Computed values

| compound | space group | system | theory | atomic volume [Å³ per atom] |
|---|---|---|---|---|
| Tl2PbZnBr6 | P4/mmm, no. 123 | P = 1.5 GPa | GGA-PBE | 34 |
| Ge3Br2I4 | P-3m1, no. 164 | biaxial ε∥ = +2%, (0001) plane | rev-vdW-DF2 | 35 |
| HfTiS4 | P2/m | at 1 GPa | SevenNet-0+D3(BJ) (machine-learned potential) | 19 |
| NbGe2 (niobium digermanide) | I4/mmm, no. 139 | P = 9 GPa | GGA-PBEsol | 15 |